Calculated properties

single H atom inserted into amorphous Ta₇₅Si₂₅, single-cell value, strongest binding site, Ta neighbor distances 1.96/1.96/2.03/2.04 Å, w/o ZPE | r²SCAN (remark: this method missed its lab check on diffusion barriers; a learned potential made the glass) | solution energy at the most stable site (per atom, from H2 gas): -0.45 eV